First-principles data

DFT-r2SCAN predicts that the (10-10) facet of YNi2CuGa4 (R-3m) (4.7 Å film) (remark: doubtful: the cells may differ in a second way, such as a distortion that only some of them made, so their differences needn't come from the stated change) has a work function of 3.78 eV.
DFT-HSE06 predicts that a neutral Mo vacancy (site 3 of 4) in Mo4C3 (R3m) (28-atom cell, Mo-rich) (remark: doubtful: it includes the strain energy of another functional's geometry) has a defect formation energy of 2.70 eV.
DFT-PBEsol predicts that Hf2Cu2GeSiSb2 (P-4m2) has a density of states within about 0.4 eV of the Fermi level of 0.251 states/eV per atom.
r2SCAN+D3(BJ)-ATM predicts that the Ru_{Ga} defect in chalcopyrite AgGaSe2 (I-42d) (1 in 10) has a net spin moment of the cell of 1 μB and a largest spin moment on one atom of 0.712 μB.
DFT-HSE06 predicts that the (10-10) surface of Sc2Zr3N4 (P-3m1) (11.1 Å film) has a calculated band gap of 0.00 eV.
HSE03 predicts that the (110) facet of La3ScZn4 (P4/mmm) (12.3 Å film) (remark: doubtful: it includes the strain energy of another functional's geometry) has a surface energy of 0.83 J/m2.
DFT-PBEsol gives the (010) facet of Sr2ZnGa2 (C2/m) (4.7 Å film) a mean distance to the nearest neighbour of 2.731 Å, a distance between the film's outermost nuclei of 3.578 Å and a shortest distance between two atoms of 2.354 Å.
DFT-r2SCAN predicts that the P_{Se} defect (site 4 of 4) in a sheet of Zr3TaSe8 (6.25% P) has a work function of 5.14 eV.
TASK predicts that the Mo_{S} (q = 0) defect (next to 2 Mo and 1 Ti) in a sheet of TiMoReS6 (27-atom cell) has a density of states within about 0.4 eV of the Fermi level of 0.184 states/eV per atom.
DFT-PBEsol predicts that the Ag_{Co} defect in CsCoCl3 (P63/mmc) (1 in 6) has a lattice constant a of 7.129 Å, a lattice constant c of 5.925 Å, a mean distance from the doped site to its 6 nearest neighbours of 2.645 Å and a change in volume per atom of 2.512 %.
DFT-HSE06 gives Y4As2SbBi (P2/m) (remark: doubtful: it includes the strain energy of another functional's geometry) an energy of formation of -1.52 eV/atom.
DFT-HSE06 gives the V_{N} (q = 0) defect in CdIn2GeN4 (I-42m) (32-atom cell) a calculated widest gap near the Fermi level of 1.645 eV and a calculated gap between filled and empty levels of 0.000 eV.